formula & symmetry & case & theory & remark & result \\
\hline
HfZrO4 & Pc & Si on Hf's site next to a vacancy of Zr, an ordered alloy & PBE0 & Si_Hf–v_Zr(-4) may not be converged; Si_Hf–v_Zr can rearrange into a lower defect; v_Zr can rearrange into a lower defect & binding energy (positive if they attract) (Si_Hf(0) + v_Zr(-4) → Si_Hf–v_Zr(-4)) 1.78 eV \\
monoclinic HfO2 & P21/c & interstitial H next to interstitial N & PBE0 & H_i–N_i can rearrange into a lower defect; N_i can rearrange into a lower defect & binding energy (positive if they attract) (H_i(+1) + N_i(+3) → H_i–N_i(+4)) -0.34 eV; binding energy (positive if they attract) (H_i(+1) + N_i(+2) → H_i–N_i(+3)) -0.14 eV; binding energy (positive if they attract) (H_i(+1) + N_i(+1) → H_i–N_i(+2)) 0.07 eV; binding energy (positive if they attract) (H_i(+1) + N_i(-1) → H_i–N_i(0)) 1.01 eV \\